Crystal  Symmetry  Case  Functional  Remark  Result
orthorhombic Ag2HgSiS4 (120)  Pmn21, no. 31  Ag-terminated, with S, Hg (out of HgS), S (out of HgS) and S beneath, from the bulk band edges  HSE  -  valence band maximum below the vacuum level 5.95 eV
tetragonal Cu2InAlTe4  I-42m, no. 121  Al vacancy defect, at the allowed chemical potentials that minimize its formation energy  r2SCAN+rVV10 with HSE06 band edges  -  defect formation energy of the +1 charge state for EF at the valence band edge 2.26 eV; defect formation energy of the 0 charge state for EF at the valence band edge 2.12 eV; defect formation energy of the -1 charge state for EF at the valence band edge 2.19 eV; defect formation energy of the -2 charge state for EF at the valence band edge 2.60 eV; defect formation energy of the -3 charge state for EF at the valence band edge 3.33 eV
triclinic MnH10C8O12  P-1, no. 2  -  r2SCAN+U+rVV10  -  calculated energy band gap 2.73 eV
diamond-cubic Ge  Fd-3m  Sn on Ge's site  HSE  shallow levels aren't counted  most favorable charge state for all EF from VBM to CBM 0 e
zinc-blende ZnSe  F-43m  Cl on Se's site next to a vacancy of Se  HSE  the host may rearrange around Cl_Se–v_Se(+1)  metastable ε(2+/+) − Ev 0.47 eV; metastable Ec − ε(2+/+) 1.94 eV
orthorhombic C12H9InO6  Pmc21, no. 26  -  r2SCAN+rVV10  -  distance between the nearest hydrogen and oxygen atoms 0.96 Å; distance between the nearest hydrogen and carbon atoms 1.08 Å; distance between the nearest carbon and oxygen atoms 1.26 Å; shortest C–C distance 1.37 Å; distance between the nearest indium and oxygen atoms 2.10 Å
monoclinic HZO (HfZrO4)  Pc, no. 7  Ti atom occupying a Hf lattice site adjacent to a Sc atom occupying a Hf lattice site, compositionally ordered alloy  HSE  the host may rearrange around Sc_Hf–Ti_Hf(+1)  ε(+/0) − Ev 0.49 eV; Ec − ε(+/0) 5.09 eV
monoclinic Ag3SiF7 (010)  Cm, no. 8  Ag-terminated, with 2 F beneath  r²SCAN  -  Ag surface-atom displacement along the outward normal, referenced to the slab center -0.88 Å